| crystal | space group | system | method | remark | result | experiment |
|---|---|---|---|---|---|---|
| ZnGeO3 ilmenite | - | Te atom occupying a Zn lattice site (Te_Zn), 1-in-8 replacement | DD-RSH-CAM | - | theoretical ε(lowest unoccupied) − ε(highest occupied) 2.648 eV | - |
| (001) Mo3Zn2N surface | P4132, no. 213 | 8.4-Å-thick slab | vdW-DF-C09 | - | E_vac − EF 4.10 eV | - |
| (001) θ-Al2O3 surface | C2/m, no. 12 | 10.9-Å-thick slab | HSE06@PBE | - | theoretical band gap 4.70 eV | bulk Al2O3 (θ, C2/m): band gap = 7.4 eV |
| (311) L12 PdCu3 surface | Pm-3m, no. 221 | 4.4-Å-thick slab | MEAM (force field) | - | surface energy σ 1.51 J m-2 | - |
| W3VS5Se3 | P3m1, no. 156 | neutral Se monovacancy (v_Se) (site 3 of 3), periodic cell with 36 atoms | r2SCAN meta-GGA | - | average DOS within approximately ±0.4 eV of the Fermi level 0.100 states/eV per atom; spin polarisation in the vicinity of the Fermi level -42.98 %; total spin moment per cell 2.89 Bohr magnetons; highest spin magnetic moment among all atomic sites 0.967 Bohr magnetons | - |
| Sc2ZrPd3 | P4/mmm, no. 123 | - | HSE06 hybrid DFT | doubtful: it includes the strain energy of another functional's geometry | formation energy -0.91 eV atom⁻¹ | - |
| (11-20) BaPdAs surface | P-6m2, no. 187 | 6.5-Å-thick slab | HSE06 hybrid DFT | - | average DOS within approximately ±0.2 eV of the Fermi level 0.441 states/eV per atom | - |
| GeP | P-3m1 | sheet, 1 layer | DFT-LDA | - | VBM depth below vacuum 6.02 eV | - |
| Zr2Ti3V3N4 | Pm | C substituting for N (next to 2 Ti and 4 V), 1 in 8 | HSE12 | - | average DOS within approximately ±0.4 eV of the Fermi level 0.317 states/eV per atom | - |
| (110) Al2SiS surface | I-42d, no. 122 | 3.9-Å-thick slab | HSE06 hybrid DFT | - | VBM depth below vacuum 5.60 eV | - |
| Pd6Ga6Al2Cd | R-3, no. 148 | - | r2SCAN meta-GGA | - | ΔE_mix vs. P-3m1 Pd2Ga2Al and P-3m1 Pd2Ga2Cd 1.454 meV/atom | - |
| ordered Cd0.6Hg0.4Se | Cm, no. 8 | Mg atom occupying a Cd lattice site (Mg_Cd) (site 2 of 2), 1-in-9 replacement | DFT-LDA | doubtful: it includes the strain energy of another functional's geometry | substitutional energy -1.21 eV | - |
| (101) Fe2CoB2 surface | P4/mbm, no. 127 | 6.3-Å-thick slab | DFT (PBEsol) | - | E_vac − EF 4.70 eV | - |
| (001) YTiF6 surface | Fm-3m, no. 225 | 12.4-Å-thick slab | r2SCAN meta-GGA | - | net magnetization 0.12 μ_B/atom | - |
| pseudobrookite-type Al2TiO5 | - | Pd atom occupying a Ti lattice site (Pd_Ti), 1-in-6 replacement | r2SCAN+D3(BJ) | - | theoretical largest energy gap near the Fermi level 1.657 eV; theoretical ε(lowest unoccupied) − ε(highest occupied) 1.657 eV | - |
| (001) NbPt2Pd6 surface | C2/m, no. 12 | 5.9-Å-thick slab | r2SCAN+D3(BJ) | - | E_vac − EF 5.00 eV | - |
| Nb3Al2C | P4132, no. 213 | Cr atom occupying a Nb lattice site (Cr_Nb), Cr doping level: 8.33% | DFT-LDA | doubtful: the moment doesn't fit the electron count, so bands are partly filled on this k-mesh | total spin moment per cell 0.887 Bohr magnetons; highest spin magnetic moment among all atomic sites 0.884 Bohr magnetons | - |
| GeHfO3 | R3m | - | SevenNet-0 (machine-learned potential) | - | single-crystal elastic constant C44 39.09 GPa; polycrystalline Poisson's ratio ν (Hill average) 0.321; longitudinal sound velocity vl (polycrystalline) 4.935 km s⁻¹; isotropic aggregate VS 2.535 km s⁻¹; Debye temperature (elastic) 348.4 K | - |
| Cu2ZnSiO4 | C2/m | (010) surface, 7.0 Å film | SevenNet-0+D3(BJ) (machine-learned potential) | - | surface energy σ 0.99 J m-2 | - |
| Ti3FeIr2 | P4/mmm | (101) surface, 14.0 Å film | r2SCAN+rVV10 | - | E_vac − EF 3.82 eV | - |
| NbCr | Pm-3m, no. 221 | - | MACE-MPA-0 (machine-learned potential) | without LO-TO splitting | ω_max(Γ) 231 cm-1 | - |
| Sr3MgP | Pm-3m, no. 221 | Sb atom occupying a P lattice site (Sb_P), 1-in-8 replacement | DFT (PBEsol) | - | substitutional energy 1.14 eV | - |
| Ti4IrAu | P4/mmm, no. 123 | Pt atom occupying an Ir lattice site (Pt_Ir), 1-in-4 replacement | DFT (PBEsol) | - | average DOS within approximately ±0.4 eV of the Fermi level 0.668 states/eV per atom | - |
| Sr3GeO | Imma, no. 74 | Si atom occupying a Ge lattice site (Si_Ge), 1-in-8 replacement | HSE06 hybrid DFT | - | theoretical largest energy gap near the Fermi level 0.644 eV; theoretical ε(lowest unoccupied) − ε(highest occupied) 0.644 eV | - |
| (100) Na4InBr5 surface | I4/m, no. 87 | 9.6-Å-thick slab | r2SCAN meta-GGA | - | surface energy σ 0.15 J m-2 | - |
| LaMnAl3 | Pm-3m, no. 221 | neutral Al on the La site (Al_La), 40-atom supercell, referenced to the pure elements | DFT (PBEsol) | - | ΔEf 3.42 eV | - |
| Pd3Ag2Sn | Cmmm | - | DFT (PBEsol) | - | atomic volume 16.1 Å3/atom | - |
| 2H-CuAlO2 | P63/mmc, no. 194 | Ru atom occupying an Al lattice site (Ru_Al), Ru doping level: 5.56% | AM05 | - | total spin moment per cell 1 Bohr magnetons; highest spin magnetic moment among all atomic sites 0.726 Bohr magnetons | - |
| YbBr2 | Pnnm | (010) surface, 6.8 Å film | DFT (PBEsol) | 4f levels left out | VBM depth below vacuum 7.33 eV | - |
| Ba2LaTaO6 | R-3, no. 148 | Re atom occupying a Ta lattice site (Re_Ta), 1-in-4 replacement | r2SCAN+D3(BJ)-ATM | - | substitutional energy 5.65 eV | - |
| Pd2NiTe4 | C2/m, no. 12 | - | HSE06 hybrid DFT | doubtful: it includes the strain energy of another functional's geometry | formation energy -0.36 eV atom⁻¹ | - |
| (010) TiMnSb surface | Pnma, no. 62 | 5.7-Å-thick slab | r2SCAN meta-GGA | doubtful | average DOS within approximately ±0.2 eV of the Fermi level 0.258 states/eV per atom; spin polarisation in the vicinity of the Fermi level -61.94 %; highest spin magnetic moment among all atomic sites 4.027 Bohr magnetons | - |